crystal & symmetry & system & theory & remark & result \\
\hline
monoclinic InGaZnO$_{4}$ & P2/m, monoclinic & F$_{i}$–F$_{i}$ pair, ordered cation distribution, stable (not metastable) configuration for each charge state & DD-r2SCAN & not checked against measurements & transition level above valence band (0/-2) 2.43 eV; pressure coefficient of the transition level's height above the valence band (0/-2) -14 meV/GPa; pressure coefficient of the transition level's depth below the conduction band (0/-2) 37 meV/GPa \\
rutile GeO$_{2}$ & - & As$_{Ge}$, minimum-energy configuration at every charge state & hybrid DFT (HSE06) & not checked against measurements & relaxation volume (charge -1, Fermi level at the valence band top) 11.0 Å³; relaxation volume (charge -1, Fermi level at the conduction band bottom) 2.5 Å³; slope of the formation energy with tensile biaxial strain in the (001) plane (charge -1, Fermi level at the valence band top) -175 meV/%; slope of the formation energy with tensile strain under uniaxial stress along [100] (charge -1, Fermi level at the valence band top) -48 meV/% \\
unsupported 6-cation-layer ZrO$_{2}$ (100) slab cleaved from the antipolar Pbca phase & - & HF adsorbed on both surfaces at 2 per 27 Å² each, indexed to lattice parameters 10.1, 5.3 and 5.1 Å & r2SCAN on r2SCAN+rVV10 geometries & not checked against measurements; sensitive to the arrangement of H & magnitude of the difference between its faces' vacuum levels 0.00 eV \\
alpha-quartz SiO$_{2}$ & P3$_{2}$21, trigonal & N$_{O}$–F$_{i}$ pair, charge +1, spin 1/2, about C1 symmetry, nucleus: O with 2 Si at 1.59 to 1.63 Å, 2.64 Å from the atom with the most spin & hybrid DFT (HSE06) & - & principal ¹⁷O hyperfine value (smallest in size) -1.42 MHz; principal ¹⁷O hyperfine value (middle in size) -1.60 MHz; principal ¹⁷O hyperfine value (largest in size) -9.03 MHz; core-polarization part of the isotropic ¹⁷O hyperfine coupling 1.71 MHz \\
monoclinic ordered In$_{0.125}$Al$_{0.875}$N & Cm, monoclinic & P$_{In}$, ordered alloy, elemental reference states for all atomic chemical potentials & rev-vdW-DF2 with HSE06 band edges & not checked against measurements & formation energy with Fermi level in mid gap -1.48 eV; most stable charge with Fermi level in mid gap 2 e \\
an extra Li atom in amorphous ZnSnO3 & - & charge +1, mean over cells & r2SCAN+rVV10 on r2SCAN geometries & not checked against measurements; a learned potential made the glass & barrier to migrate 10 Å from its lowest site 1.55 eV \\
zircon-type ZrSiO$_{4}$ & - & P$_{Si}$, minimum-energy configuration at every charge state & DD-r2SCAN & not checked against measurements & lowest principal value of the elastic dipole (positive if it expands the crystal) (charge +1, Fermi level at the valence band top) -6.0 eV; middle principal value of the elastic dipole (positive if it expands the crystal) (charge +1, Fermi level at the valence band top) -1.6 eV; highest principal value of the elastic dipole (positive if it expands the crystal) (charge +1, Fermi level at the valence band top) -1.6 eV \\
aqueous conversion of [Sb(C2H3O2)(OH)2(H2O)] (seesaw, singlet, ligand bound by 1 carboxyl O) to [Sb(C2H3O2)(OH)2] (trigonal pyramidal, singlet, ligand bound by 1 carboxyl O) & - & balanced by liquid water; ligand, in any protonation state: acetate & ωB97M-V/SMD//B3LYP-D4 with no outer waters & not checked against measurements & standard Gibbs energy change at 25 °C -7.5 kJ/mol \\
the reaction Al(acac)Cl* → AlCl* + acac* on Al-terminated RuAl(100) & - & acac: acetylacetonate & harmonic transition-state theory on optB88-vdW//rev-vdW-DF2 & the same calculation in rev-vdW-DF2 missed its lab check on barriers & log10 of the forward rate constant in s⁻¹ (200 °C) -4.4; log10 of the forward rate constant in s⁻¹ (300 °C) -0.9; log10 of the forward rate constant in s⁻¹ (400 °C) 1.6; log10 of the backward rate constant in s⁻¹ (300 °C, per site at unit coverages) 12.2 \\
Ni(dmap)2 adsorbed on Ni(111) & - & dmap: 1-dimethylamino-2-propoxide & detailed balance with unit sticking on rev-vdW-DF2 & this method missed its lab check on binding energies & log10 of the desorption rate constant in s⁻¹ (200 °C) -6.0; log10 of the desorption rate constant in s⁻¹ (300 °C) -1.8; log10 of the desorption rate constant in s⁻¹ (400 °C) 1.1 \\
gas-phase reaction Rh(allyl)(C2H4)2 → Rh(C2H4)2 + allyl & - & - & CCSD(T)//PBE0-D3(BJ) & not checked against measurements; the program warned about an electronic state & bond dissociation enthalpy at 298 K 285.2 kJ/mol \\
gaseous Ag(PF3) & - & name: (trifluorophosphine)silver & ωB97M-V//ωB97X-D3(BJ) & not checked against measurements & vertical ionization energy 6.79 eV; adiabatic ionization energy 6.29 eV; vertical electron affinity 1.06 eV; adiabatic electron affinity 1.38 eV; anion vertical detachment energy 1.46 eV \\
GaCl$_{3}$ on Ru(0001) with every fcc hollow filled by H & - & coverage 0.99 × 10¹⁴ cm⁻², molecular state & rev-vdW-DF2 & not checked against measurements; counts from the monomer, though the vapour can be largely dimers & adsorption energy (negative if bound) -0.58 eV \\
the gas-phase dissociative ionization e⁻ + Ru(CO)3(NCMe) → Ru(CO)3⁺ + MeCN + 2 e⁻ & - & NCMe: acetonitrile & ωB97M-V//ωB97X-D3(BJ) & not checked against measurements; far from the other functionals & thermochemical threshold energy at 0 K 8.50 eV \\
β-Si$_{3}$N$_{4}$ & P6$_{3}$/m, hexagonal & V$_{N}$–V$_{Si}$ pair, charge +1, spin 1, on the N site with 3 Si at a mean 1.73 Å, about C1 symmetry, nucleus: N with 2 Si at 1.69 to 1.70 Å, with the most spin & hybrid DFT (HSE06) & - & net p spin on the atom (in its PAW sphere) 0.518 electrons \\
asymmetric 52.2° grain boundary (5 -11 3)/(-5 -9 7) (Σ31) in fcc Rh & - & - & DFT (PBEsol) & not checked against measurements & grain boundary energy 1.47 J/m² \\
hexagonal GaN & - & Ca$_{Ga}$, total spin moment of 1 μB in the 0 charge state and 0 μB in the -1 charge state & HSE06 + one-dimensional multiphonon theory & from an extrapolated curve; near or past the s-wave limit, so it only shows fast capture; such values missed their lab check badly, and real capture can be far faster & direct multiphonon capture cross-section at 300 K (hole capture at charge -1) 4.5e-13 cm²; direct multiphonon capture cross-section at 150 K (hole capture at charge -1) 9.7e-13 cm²; direct multiphonon capture cross-section at 450 K (hole capture at charge -1) 2.7e-13 cm²; direct multiphonon capture coefficient at 300 K (hole capture at charge -1) 4.5e-06 cm³/s; activation energy of the capture cross-section near 300 K (hole capture at charge -1) -0.03 eV \\
gas-phase dissociation GaMe2(NMe3) → GaMe(NMe3) + CH3 & - & - & B2GP-PLYP-D3(BJ)//ωB97X-D3(BJ) & not checked against measurements & bond dissociation energy at 0 K 1.66 eV \\
gaseous benzotriazole & - & C atom (bonded to N and 2 C; C-N 1.36 Å, C-C 1.39 to 1.41 Å), single molecule in vacuum & HSE06 ΔSCF on r2SCAN+rVV10 geometries & - & core-level C 1s binding energy (from the vacuum level, calibrated to one measured line) 291.87 eV; core-level C 1s binding-energy shift (relative to C bonded to 4 H in gaseous CH4) 1.03 eV \\
gaseous Zn(SiH3) & - & name: (silyl)zinc & binary-encounter-Bethe (BEB) theory on Hartree-Fock orbitals with an ωB97M-V threshold & not checked against measurements & total electron-impact ionization cross section at 8 eV 0.238 Å²; total electron-impact ionization cross section at 10 eV 0.735 Å²; total electron-impact ionization cross section at 12 eV 1.39 Å²; total electron-impact ionization cross section at 15 eV 2.74 Å²; total electron-impact ionization cross section at 20 eV 4.63 Å²; total electron-impact ionization cross section at 30 eV 6.92 Å² \\
inward diffusion of O at the Si-terminated tetragonal MoSi2(112) surface & - & 1.2 O atoms/nm², from its most stable site up to 2.15 Å deep to that 2.15 to 4.3 Å deep & r2SCAN+rVV10 on rescaled rev-vdW-DF2 geometries & not checked against measurements & overall barrier (without zero-point energy) 1.20 eV \\
Nb replacing Hf in amorphous HfO$_{2}$ between ruthenium (0001) electrodes & - & N = 10.5×10¹³ cm⁻², 2.5 Å from the electrode's outermost plane at interface 1, site with 5 O and 3 Ru bonds & hybrid DFT (HSE06) & one site in one model; run without spin; only its sign was checked against measurements & shift of the electron barrier (positive if the effective work function rises) 0.14 eV \\
bare W(110) surface & - & C atom (in C4H9S; bonded to 3 H and C) of reacted BuSH (split into C4H9S (on W) and H (on W)), surface coverage 0.88 nm⁻² & r2SCAN on r2SCAN+rVV10 geometries & other products may be lower & Bader charge of C (ground state) -0.03 e; Bader charge of C (with the core hole, counting its charge) -1.13 e; adsorbate's gain of Bader electrons with the core hole (which overstates the charge transfer) 0.35 \\
cubic Cu & Fm-3m, cubic & diffusion of interstitial phosphorus, PH$_{3}$/H$_{2}$ atmosphere at 1 bar per gas, treated as a dilute solid solution with no compound precipitation & r2SCAN+rVV10 + harmonic transition-state theory on rescaled r2SCAN geometries and vibrations & not checked against measurements & log10 of the permeability in atoms/(m s) (100 °C) -16.4; log10 of the permeability in atoms/(m s) (400 °C) 1.4; log10 of the permeability in atoms/(m s) (800 °C) 9.9 \\
BaTiO$_{3}$ (perovskite, 8 f.u. cell, 3 Zr in place of Ti) & - & single SQS, zero stress, space group Cm, pseudocubic a ≤ b ≤ c & DFT (PBEsol) & not checked against measurements; includes local shifts around the defects & mean polar displacement of Ti along a 0.054 Å; mean polar displacement of Ti along b 0.133 Å; mean polar displacement of Ti along c 0.133 Å \\
Cu$_{2}$O(100) with bridging OH at an areal density of 5.6/nm², standing in for copper's native oxide & - & (cyclopentadienyl)trimethoxohafnium adsorbed, 1.43 nm² of surface per supercell & transition-state theory on r2SCAN+rVV10 & not checked against measurements & Arrhenius activation energy of molecular desorption (250 °C) 1.28 eV; log10 of the prefactor of molecular desorption in s⁻¹ (250 °C) 21.6; log10 of the rate constant of molecular desorption in s⁻¹ (150 °C) 6.3; log10 of the rate constant of molecular desorption in s⁻¹ (250 °C) 9.3; log10 of the rate constant of molecular desorption in s⁻¹ (350 °C) 11.2; log10 of the rate constant of molecular desorption in s⁻¹ (450 °C) 12.6 \\
Chevrel phase LiMo$_{6}$Se$_{8}$ & - & r2SCAN-relaxed structure & PBEsol + Boltzmann transport with a constant relaxation time & the same calculation in r2SCAN missed its lab check on Hall coefficients for a constant mean free path; the mean Hall coefficient's sign depends on the scattering that is assumed & ordinary weak-field Hall coefficient at 295 K (negative if electron-like) (field along a) -7.03 ×10⁻¹⁰ m³/C; ordinary weak-field Hall coefficient at 295 K (negative if electron-like) (field along c) -7.08 ×10⁻¹⁰ m³/C; ordinary weak-field Hall coefficient at 295 K (negative if electron-like) (averaged over directions) -7.04 ×10⁻¹⁰ m³/C \\
Si–O scission in Si(OH)$_{2}$F-OH by HF$_{2}$⁻(aq) & - & 3 added explicit waters, c(etchant) = 1 mol/L, along the associative path & ωB97M-V/SMD//B3LYP-D4 & this method missed its lab check & gas-phase electronic part of the Gibbs energy barrier at 25 °C -105.1 kJ/mol; continuum solvation part of the Gibbs energy barrier at 25 °C 67.5 kJ/mol; zero-point part of the Gibbs energy barrier at 25 °C 12.6 kJ/mol; thermal enthalpy part of the Gibbs energy barrier at 25 °C -3.0 kJ/mol; entropic (-TΔS) part of the Gibbs energy barrier at 25 °C 57.3 kJ/mol \\
acid hydrolysis of the Si–N bond in the silicon nitride cluster model Si(NHSiH$_{3}$)$_{3}$-NH$_{2}$ by H$_{3}$O⁺ in aqueous solution & - & 3 added explicit waters, c(etchant) = 1 mol/L, along the associative path & DLPNO-CCSD(T)/CBS//B3LYP-D4 plus ωB97M-V/SMD solvation & this method missed its lab check; ωB97M-V's Si-N barriers are far below those from measured etch rates & Gibbs energy barrier at 25 °C (largest rise from the reactants or any minimum reached first) 39.4 kJ/mol; log10 of the Eyring rate per bond in s⁻¹ (25 °C, 1 mol/L of etchant) 5.9 \\
Al_Zr–V_O complex at the 180° (010) domain wall in orthorhombic Pca2_1 ZrO$_{2}$ & - & X$_{2}$^- mode changes sign across the DW, polar layers unshifted (locally Pbca), q = +1, pair at (0, 0, 0) and (-0.25, -0.25, 0.25) in the nonpolar reference cell, O_3c site, 1 pair/54 Å² of DW, DW motion by O shifts across the cation plane & r2SCAN+rVV10 & not checked against measurements; uncorrected for its images' field, which can attract the wall & barrier for the wall to step through the defect (easier direction) 0.404 eV; barrier for the wall to step through the defect (harder direction) 0.404 eV; highest overall climb for the wall to pass the defect (easier direction) 0.911 eV; highest overall climb for the wall to pass the defect (harder direction) 0.949 eV \\
TiP-type ZrP & - & r2SCAN-relaxed structure & PBEsol + Boltzmann transport with a constant mean free path & the same calculation in r2SCAN missed its lab check & apparent carrier density from the size of the mean Hall coefficient at 295 K 0.714 ×10²² cm⁻³; Hall mobility at 295 K per nm of mean free path 3.33 cm²/(V s) \\
amorphous mixed oxide of indium, gallium and zinc in the atomic proportions 3:1:1 & - & O atom (of a hydroxyl; neighbours In at 2.13 Å (which has 6 O), In at 2.18 Å (6 O), In at 2.25 Å (6 O); H at 0.975 Å; 0.98 Å from the defect) at interstitial H (charge +1; as a hydroxyl; nearest metals In at 2.4 Å, In at 2.5 Å, In at 2.6 Å, Ga at 3.1 Å and In at 3.1 Å), broadened by 1 eV, energy scale aligned to the experimental peak of ZnO & r2SCAN with a full core hole & not checked against measurements; a learned potential made the glass & peak cross-section of the O K-edge absorption (1st of 2 peaks) 1.69 Mb; peak cross-section of the O K-edge absorption (2nd of 2 peaks) 1.20 Mb \\